DFT results

formula, system, theory, remark, result
gaseous WCl5(PMe3)⁻, "triplet, anion of: pentachloro(trimethylphosphine)tungsten", ωB97X-D3(BJ), -, shortest W–Cl bond length (central atom to ligand) 2.373 Å; longest centre–ligand distance r_max(W–Cl) 2.389 Å; W–P distance 2.482 Å; smallest ∠(Cl–W–Cl) 89 deg; largest angle subtended at W by two Cl atoms 174 deg; narrowest Cl–W–P angle 84 deg
gaseous WCl3⁻, "quintet, anion of: tungsten trichloride", ωB97X-D3(BJ), -, shortest W–Cl bond length (central atom to ligand) 2.361 Å; longest centre–ligand distance r_max(W–Cl) 2.378 Å; smallest ∠(Cl–W–Cl) 92 deg; largest angle subtended at W by two Cl atoms 135 deg
gaseous WCl5(OMe2)⁻, "triplet, anion of: pentachloro(dimethyl ether)tungsten", ωB97X-D3(BJ), -, shortest W–Cl bond length (central atom to ligand) 2.285 Å; longest centre–ligand distance r_max(W–Cl) 2.404 Å; W–O distance 2.231 Å; smallest ∠(Cl–W–Cl) 88 deg; largest angle subtended at W by two Cl atoms 175 deg; narrowest Cl–W–O angle 81 deg
gaseous WCl5(OH2), -, PBE0-D3(BJ), -, shortest W-Cl bond in the coordination sphere of the central atom 2.235 Å; upper end of the range of central W to ligand Cl distances 2.320 Å; W-L bond length (L bound through O) 2.248 Å; IAO atomic charge at the W center 1.29 e; Bader charge of the central W atom 2.40 e
gaseous WCl5(OtBu), -, PBE0-D3(BJ), -, shortest W-Cl bond in the coordination sphere of the central atom 2.296 Å; upper end of the range of central W to ligand Cl distances 2.323 Å; W-L bond length (L bound through O) 1.788 Å; IAO atomic charge at the W center 1.48 e; Bader charge of the central W atom 2.75 e
gaseous WCl6⁻, "doublet, anion of: tungsten hexachloride", ωB97X-D3(BJ), -, shortest W–Cl bond length (central atom to ligand) 2.325 Å; longest centre–ligand distance r_max(W–Cl) 2.338 Å; smallest ∠(Cl–W–Cl) 89 deg; largest angle subtended at W by two Cl atoms 180 deg
gaseous WCl5(NHMe)⁺, "doublet, cation of: pentachloro(methylamido)tungsten", ωB97X-D3(BJ), the ion is at best metastable, shortest W–Cl bond length (central atom to ligand) 2.191 Å; longest centre–ligand distance r_max(W–Cl) 2.254 Å; W–N distance 2.214 Å; smallest ∠(Cl–W–Cl) 89 deg; largest angle subtended at W by two Cl atoms 164 deg; narrowest Cl–W–N angle 81 deg
gaseous WCl5(PMe3)⁺, "singlet, cation of: pentachloro(trimethylphosphine)tungsten", ωB97X-D3(BJ), -, shortest W–Cl bond length (central atom to ligand) 2.226 Å; longest centre–ligand distance r_max(W–Cl) 2.271 Å; W–P distance 2.594 Å; smallest ∠(Cl–W–Cl) 88 deg; largest angle subtended at W by two Cl atoms 165 deg; narrowest Cl–W–P angle 78 deg
gaseous WCl5(NHMe2)⁺, "singlet, cation of: pentachloro(dimethylamine)tungsten", ωB97X-D3(BJ), -, shortest W–Cl bond length (central atom to ligand) 2.196 Å; longest centre–ligand distance r_max(W–Cl) 2.258 Å; W–N distance 2.317 Å; smallest ∠(Cl–W–Cl) 89 deg; largest angle subtended at W by two Cl atoms 167 deg; narrowest Cl–W–N angle 80 deg
gaseous WCl5(AsH3), -, PBE0-D3(BJ), -, shortest W-Cl bond in the coordination sphere of the central atom 2.259 Å; upper end of the range of central W to ligand Cl distances 2.321 Å; W-L bond length (L bound through As) 2.687 Å; IAO atomic charge at the W center 1.18 e; Bader charge of the central W atom 2.27 e